DFT results

formula; symmetry; case; functional; theoretical band gap E_g [eV]; measured
gold indium gallium telluride (Au2InGaTe4); I-42m; -; HSE; 0.00; -
Co2CrGaO6; R3; +1.6% biaxial strain in the (0001) plane; WC; 0.32; -
Ge2Si7C; Imm2; strained +4.5% in shear between [010] and [100]; HSE; 0.39; -
zinc mercury telluride (ZnHg2Te3); Cmc2_1; in the CdHg2Te3 lattice; HSE; 0.39; -
A15 Nb3Si; -; -; r²SCAN; 0.00; band gap 0 eV (A15, a metal, no gap)
hexagonal tantalum heminitride; P-31m; +0.75% (0001) biaxial strain; HSE; 0.00; unstrained Ta2N (phase not stated): band gap 0 eV (metallic, no gap)
K4Cd4As2BiSb; I4mm; on the lattice of K4Mg4As2BiSb; HSE; 0.63; -
molybdenum niobium sulfide (MoNbS4); Pmmn; in the MoReS4 lattice; LDA; 0.00; -